First-principles data

At the r2SCAN+rVV10 level, adsorption system of O2 on hydroxylated In2O3(111) (bixbyite), 3.4 bridging OH nm^-2 (coverage 0.56 per nm², intact) shows a surface deformation energy of 0.00 eV, an adsorbate preparation energy of 0.00 eV, an adsorbate-slab interaction energy, excluding deformation energies of -0.24 eV, a nonlocal correlation contribution to the adsorption energy (dispersion) of -0.13 eV, a zero-point energy change upon adsorption (ΔZPE) of 0.02 eV and a maximum adsorbate vibrational wavenumber (harmonic approximation) of 1592 cm-1. According to r2SCAN+rVV10, SiBr4 bound to hydroxylated α-Al2O3(0001), areal density of bridging OH 15.3/nm² (coverage 0.73 per nm², intact) has a surface deformation energy of 0.01 eV, an adsorbate preparation energy of 0.00 eV, an adsorbate-slab interaction energy, excluding deformation energies of -0.52 eV, a nonlocal correlation contribution to the adsorption energy (dispersion) of -0.34 eV, a zero-point energy change upon adsorption (ΔZPE) of 0.01 eV and a maximum adsorbate vibrational wavenumber (harmonic approximation) of 489 cm-1. At the r2SCAN+rVV10 level, SiMe3(OMe) adsorbed on α-cristobalite SiO2(101) with 4.9 single silanols per nm² (coverage 0.61 per nm², intact) shows a surface deformation energy of 0.17 eV, an adsorbate preparation energy of 0.03 eV, an adsorbate-slab interaction energy, excluding deformation energies of -1.04 eV and a nonlocal correlation contribution to the adsorption energy (dispersion) of -0.32 eV. According to r2SCAN+rVV10, RuCpEt(CO)2 adsorbed on bare Mo(110) (coverage 0.89 per nm², intact) has a surface deformation energy of 0.75 eV, an adsorbate preparation energy of 4.56 eV, an adsorbate-slab interaction energy, excluding deformation energies of -9.61 eV and a nonlocal correlation contribution to the adsorption energy (dispersion) of -1.07 eV. At the r2SCAN+rVV10 level, atomic Cl adsorbed on Co(0001), with a full layer of H in fcc hollows (coverage 1.19 per nm²) shows a surface deformation energy of 0.93 eV, an adsorbate-slab interaction energy, excluding deformation energies of -3.49 eV, a nonlocal correlation contribution to the adsorption energy (dispersion) of -0.19 eV, a zero-point energy change upon adsorption (ΔZPE) of 0.03 eV and a maximum adsorbate vibrational wavenumber (harmonic approximation) of 296 cm-1. According to r2SCAN+rVV10, atomic Cl adsorbed on chlorinated rutile TiO2(110), with 2.6 terminal Cl and 2.6 bridging Cl per nm² (coverage 0.87 per nm²) (remark: a bond of the surface opens) has a surface deformation energy of 3.33 eV, an adsorbate-slab interaction energy, excluding deformation energies of -4.67 eV, a nonlocal correlation contribution to the adsorption energy (dispersion) of -0.23 eV, a zero-point energy change upon adsorption (ΔZPE) of 0.04 eV and a maximum adsorbate vibrational wavenumber (harmonic approximation) of 378 cm-1. According to r2SCAN+rVV10, HBr adsorbed on bare MgO(100) (coverage 0.71 per nm², intact) (remark: at best metastable, as a reacted form is lower in r2SCAN+rVV10) has a surface deformation energy of 0.00 eV, an adsorbate preparation energy of 0.00 eV, an adsorbate-slab interaction energy, excluding deformation energies of -0.28 eV, a nonlocal correlation contribution to the adsorption energy (dispersion) of -0.12 eV, a zero-point energy change upon adsorption (ΔZPE) of 0.04 eV and a maximum adsorbate vibrational wavenumber (harmonic approximation) of 2518 cm-1. According to r2SCAN+rVV10, Ti(OMe)4 adsorbed on hydroxylated monoclinic HfO2(-111), with 2.3 terminal OH and 2.3 bridging OH per nm² (coverage 0.76 per nm², intact) (remark: a bond of the surface opens) has a surface deformation energy of 0.77 eV, an adsorbate preparation energy of 0.92 eV, an adsorbate-slab interaction energy, excluding deformation energies of -5.57 eV and a nonlocal correlation contribution to the adsorption energy (dispersion) of -0.78 eV. At the r2SCAN+rVV10 level, Si2Cl6 adsorbed on bare β-Ga2O3(010) (coverage 0.73 per nm², intact) (remark: partly dissociated, with a bond stretched by over 18%; the surface is metastable, as it has a lower form; at best metastable, as a reacted form is lower in r2SCAN+rVV10) shows a surface deformation energy of 2.56 eV, an adsorbate preparation energy of 4.30 eV, an adsorbate-slab interaction energy, excluding deformation energies of -9.93 eV and a nonlocal correlation contribution to the adsorption energy (dispersion) of -0.86 eV. At the r2SCAN+rVV10 level, H2S adsorption on TiN(111) carrying a complete O overlayer in the positions of the next N plane (coverage 1.08 per nm², intact) (remark: an idealized termination) shows a surface deformation energy of 0.00 eV, an adsorbate preparation energy of 0.00 eV, an adsorbate-slab interaction energy, excluding deformation energies of -0.18 eV, a nonlocal correlation contribution to the adsorption energy (dispersion) of -0.12 eV, a zero-point energy change upon adsorption (ΔZPE) of 0.03 eV and a maximum adsorbate vibrational wavenumber (harmonic approximation) of 2702 cm-1. At the r2SCAN+rVV10 level, adsorbed Mo(C6H6)2 on a bare β-Mo2N (001) surface (coverage 0.69 per nm², intact) (remark: partly dissociated, with a bond stretched by over 18%; the surface is metastable, as it has a lower form) shows a surface deformation energy of 1.37 eV, an adsorbate preparation energy of 7.74 eV, an adsorbate-slab interaction energy, excluding deformation energies of -13.00 eV and a nonlocal correlation contribution to the adsorption energy (dispersion) of -1.34 eV. At the r2SCAN+rVV10 level, O3 adsorbed on Si0.5Ge0.5(100), with OH on each dimer's Si and H on its Ge, on alternate sides of the row (coverage 0.82 per nm², intact) (remark: the gap nearly closes, so it's sensitive to the cell and method; one random arrangement of the alloy; at best metastable, as a reacted form is lower in r2SCAN+rVV10; a bond of the surface opens) shows a surface deformation energy of 3.05 eV, an adsorbate preparation energy of 2.06 eV, an adsorbate-slab interaction energy, excluding deformation energies of -6.30 eV, a nonlocal correlation contribution to the adsorption energy (dispersion) of -0.18 eV, a zero-point energy change upon adsorption (ΔZPE) of 0.04 eV and a maximum adsorbate vibrational wavenumber (harmonic approximation) of 882 cm-1. According to r2SCAN+rVV10, SF6 on clean AlN(10-10) (coverage 1.08 per nm², intact) (remark: at best metastable, as a reacted form is lower in r2SCAN+rVV10) has a surface deformation energy of 0.02 eV, an adsorbate preparation energy of 0.09 eV, an adsorbate-slab interaction energy, excluding deformation energies of -0.53 eV and a nonlocal correlation contribution to the adsorption energy (dispersion) of -0.25 eV. At the r2SCAN+rVV10 level, (hexafluoroacetylacetonato)(vinyltrimethylsilane)copper adsorbed on bare Cu(111) (coverage 0.67 per nm², intact) (remark: partly dissociated, with a bond stretched by over 18%) shows a surface deformation energy of 0.06 eV, an adsorbate preparation energy of 1.36 eV, an adsorbate-slab interaction energy, excluding deformation energies of -3.07 eV and a nonlocal correlation contribution to the adsorption energy (dispersion) of -1.09 eV. According to r2SCAN+rVV10, Hf(OMe)4 adsorbed on W(110), with half a layer of O in threefold hollows (2×1) (coverage 0.88 per nm², intact) has a surface deformation energy of 0.73 eV, an adsorbate preparation energy of 2.29 eV, an adsorbate-slab interaction energy, excluding deformation energies of -5.61 eV and a nonlocal correlation contribution to the adsorption energy (dispersion) of -0.99 eV. At the r2SCAN+rVV10 level, benzene adsorbed on bare Ge(100), with buckled dimers (p(2×2)) (coverage 0.78 per nm², intact) shows a surface deformation energy of 0.59 eV, an adsorbate preparation energy of 1.99 eV, an adsorbate-slab interaction energy, excluding deformation energies of -3.31 eV and a nonlocal correlation contribution to the adsorption energy (dispersion) of -0.38 eV.